First-principles data

When the gas-phase protolysis Ni(tmeda)Cl2 + HI → Ni(tmeda)ClI + HCl (tmeda: tetramethylethylenediamine) is calculated with ωB97X-D3(BJ), the reaction entropy ΔS<sub>r</sub> (298 K, 1 bar) is -1.0 J/(mol K) and the ΔZPVE from reactants to products is 2.7 kJ mol⁻¹.
When the gas-phase reaction WF6 + Si(OH)2(OSiH3)2 → W(OSi(OH)(OSiH3)2)F5 + HF (second reactant: a molecular model of a geminal silanol; surface modeled: silica) is calculated with ωB97X-D3(BJ), the reaction entropy ΔS<sub>r</sub> (298 K, 1 bar) is -33.1 J/(mol K) and the ΔZPVE from reactants to products is -4.9 kJ mol⁻¹.
We ran ωB97X-D3(BJ) on the gas-phase formation of BCl<sub>2</sub>CH<sub>2</sub>CH<sub>3</sub> and Zn(C<sub>2</sub>H<sub>5</sub>)Cl from BCl<sub>3</sub> and Zn(C<sub>2</sub>H<sub>5</sub>)<sub>2</sub> via ligand exchange and found that its reaction entropy ΔS<sub>r</sub> (298 K, 1 bar) is 5.3 J/(mol K) and its ΔZPVE from reactants to products is 4.0 kJ mol⁻¹.
When the oxidative addition of SiH<sub>2</sub>Cl<sub>2</sub> to Rh(acac)(CO) to form Rh(SiH<sub>2</sub>Cl)(acac)Cl(CO) in the gas phase (acac: acetylacetonate) is calculated with ωB97X-D3(BJ), the reaction entropy ΔS<sub>r</sub> (298 K, 1 bar) is -176.4 J/(mol K) and the ΔZPVE from reactants to products is 4.5 kJ mol⁻¹.
We ran ωB97X-D3(BJ) on the gas-phase abstraction Ir(EtCp)(chd) + CH3 → Ir(cyclo[C(CHCH3)CHCHCHCH])(chd) + CH4 (chd: 1,3-cyclohexadiene) and found that its reaction entropy ΔS<sub>r</sub> (298 K, 1 bar) is 4.1 J/(mol K) and its ΔZPVE from reactants to products is 1.7 kJ mol⁻¹.
When the gas-phase formation of SiHCl<sub>2</sub>I and SiH<sub>3</sub>I from SiH<sub>2</sub>Cl<sub>2</sub> and SiH<sub>2</sub>I<sub>2</sub> via ligand exchange is calculated with ωB97X-D3(BJ), the reaction entropy ΔS<sub>r</sub> (298 K, 1 bar) is 1.9 J/(mol K) and the ΔZPVE from reactants to products is -1.8 kJ mol⁻¹.
We ran ωB97X-D3(BJ) on the gas-phase oxidative addition Rh(MeCp) + Si2H6 → Rh(MeCp)(SiH3)2 and found that its reaction entropy ΔS<sub>r</sub> (298 K, 1 bar) is -178.4 J/(mol K) and its ΔZPVE from reactants to products is 8.9 kJ mol⁻¹.
We ran ωB97X-D3(BJ) on the gas-phase protolysis MoCl5 + CH3OH → Mo(CH3O)Cl4 + HCl and found that its reaction entropy ΔS<sub>r</sub> (298 K, 1 bar) is -9.9 J/(mol K) and its ΔZPVE from reactants to products is -10.2 kJ mol⁻¹.